DFT results

Zr4GeC2As (P-6m2) was studied in PBEsol, where its average DOS within approximately ±0.2 eV of the Fermi level equals 0.366 states/eV per atom, its G_VRH equals 97.96 GPa, its Young's modulus E in the Hill approximation equals 244.6 GPa, its elastic stiffness constant C11 equals 267.0 GPa, its elastic stiffness constant C12 equals 90.14 GPa and its elastic stiffness constant C13 equals 117.1 GPa.

Within r2SCAN+rVV10, the (110) surface of Y8FeGa2 (C2/m) (4.8 Å thick) is found to have an average DOS within approximately ±0.2 eV of the Fermi level of 0.981 states/eV per atom.